{"formula": "individual Pb atom on the (100) surface of Rh", "xc": "r²SCAN+rVV10", "remark": "this method missed its lab check on barriers; the program warned about an electronic state", "lowest hopping diffusion barrier [eV]": 0.550}
{"formula": "a single Bi adatom on Al(111)", "xc": "PBEsol", "remark": "the same calculation in r2SCAN+rVV10 missed its lab check on barriers", "lowest hopping diffusion barrier [eV]": 0.163}
{"formula": "one Al adatom on strained Ti(0001) (ε_xx = ε_yy = +1.5%)", "xc": "PBEsol", "remark": "not checked against measurements", "lowest hopping diffusion barrier [eV]": 0.070}
{"formula": "individual Hf atom on the (100) surface of Ir", "xc": "r²SCAN+rVV10", "remark": "this method missed its lab check on barriers", "lowest hopping diffusion barrier [eV]": 1.302, "adatom–surface atom exchange barrier, E_ex [eV]": 1.679}
{"formula": "isolated Pt atom adsorbed on 1L-WSe2 at +3% biaxial strain", "xc": "rev-vdW-DF2", "remark": "the same calculation in r2SCAN+rVV10 missed its lab check on barriers", "lowest hopping diffusion barrier [eV]": 0.688}
{"formula": "one Pd atom adsorbed on the (111) face of TiN terminated by NH in place of every atom of the next N plane", "xc": "RPBE", "remark": "the same calculation in r2SCAN+rVV10 missed its lab check on barriers; an idealized termination", "lowest hopping diffusion barrier [eV]": 0.204}
{"formula": "a single Cl adatom on monolayer h-BN", "xc": "r²SCAN+rVV10", "remark": "this method missed its lab check on barriers", "lowest hopping diffusion barrier [eV]": 0.261}
{"formula": "a single W adatom on Ta(110) with Mn in a quarter of its top layer", "xc": "PBEsol", "remark": "not checked against measurements; a lower site may have been missed; the clean slab's structure differs between functionals; the added element's arrangement is assumed", "lowest hopping diffusion barrier [eV]": 2.065, "adatom–surface atom exchange barrier, E_ex [eV]": 0.343}
{"formula": "individual manganese atom adsorbed on the (110) surface of molybdenum under an equibiaxial compressive strain of 1.5%", "xc": "r²SCAN+rVV10", "remark": "not checked against measurements", "lowest hopping diffusion barrier [eV]": 0.266}
{"formula": "single cobalt adatom on the (100) surface of copper with quarter-monolayer carbon coverage", "xc": "PBEsol", "remark": "not checked against measurements; the added element's arrangement is assumed", "lowest hopping diffusion barrier [eV]": 0.553}
{"formula": "Zn/α-Al2O3(0001) (single adatom, clean surface)", "xc": "r²SCAN+rVV10", "remark": "this method missed its lab check on barriers", "lowest hopping diffusion barrier [eV]": 0.091}
{"formula": "individual Ni atom on the (100) surface of Fe", "xc": "RPBE", "remark": "the same calculation in r2SCAN+rVV10 missed its lab check on barriers", "lowest hopping diffusion barrier [eV]": 0.915, "adatom–surface atom exchange barrier, E_ex [eV]": 0.809}
{"formula": "a single In adatom on Au(100)", "xc": "r²SCAN+rVV10", "remark": "this method missed its lab check on barriers", "lowest hopping diffusion barrier [eV]": 0.426, "adatom–surface atom exchange barrier, E_ex [eV]": 0.283}
{"formula": "individual silver atom adsorbed on the (111) surface of platinum under an equibiaxial compressive strain of 1.5%", "xc": "RPBE", "remark": "not checked against measurements", "lowest hopping diffusion barrier [eV]": 0.090}
{"formula": "single Ga adatom supported on a MoSe2 monolayer sheet", "xc": "r²SCAN+rVV10", "remark": "this method missed its lab check on barriers; the program warned about an electronic state; may depend on the cell and k-mesh", "lowest hopping diffusion barrier [eV]": 0.148}
{"formula": "single Ge atom adsorbed on monolayer 1T-SnS2", "xc": "r²SCAN+rVV10 in VASP", "remark": "this method missed its lab check on barriers; may depend on the cell and k-mesh", "lowest hopping diffusion barrier [eV]": 0.307}
{"formula": "individual iridium atom adsorbed on the (111) surface of silver under an equibiaxial compressive strain of 3%", "xc": "r²SCAN+rVV10", "remark": "not checked against measurements; functionals disagree on its spin", "lowest hopping diffusion barrier [eV]": 0.046}
{"formula": "lone Zn ad-atom directly on InAs(110), with no layer in between", "xc": "PBEsol", "remark": "the same calculation in r2SCAN+rVV10 missed its lab check on barriers", "lowest hopping diffusion barrier [eV]": 0.407, "activation energy for surface diffusion by hopping, second-lowest-barrier direction [eV]": 0.680}
{"formula": "lone Cr ad-atom directly on RuAl(110), with no layer in between", "xc": "r²SCAN+rVV10", "remark": "this method missed its lab check on barriers; the program warned about an electronic state; the slab's magnetism may be an artefact", "lowest hopping diffusion barrier [eV]": 0.613}
{"formula": "individual Zr atom on the (100) surface of W", "xc": "RPBE", "remark": "the same calculation in r2SCAN+rVV10 missed its lab check on barriers", "lowest hopping diffusion barrier [eV]": 1.184, "activation energy for surface diffusion by hopping, second-lowest-barrier direction [eV]": 1.291}
{"formula": "lone P ad-atom directly on GaN(10-10), with no layer in between", "xc": "r²SCAN+rVV10", "remark": "this method missed its lab check on barriers; the search for paths was incomplete; a saddle lies slightly off the traced path; a lower route may have been missed; may depend on the cell and k-mesh", "lowest hopping diffusion barrier [eV]": 1.598}
{"formula": "a single Au adatom on Co(0001) under 3% of biaxial tension", "xc": "RPBE", "remark": "not checked against measurements", "lowest hopping diffusion barrier [eV]": 0.084}
{"formula": "a single Au adatom on Hf(0001)", "xc": "r²SCAN+rVV10", "remark": "this method missed its lab check on barriers; the program warned about an electronic state; the slab's magnetism may be an artefact", "lowest hopping diffusion barrier [eV]": 0.235}
{"formula": "individual Nb atom on the (0001) surface of Mg", "xc": "PBEsol", "remark": "the same calculation in r2SCAN+rVV10 missed its lab check on barriers", "lowest hopping diffusion barrier [eV]": 0.028}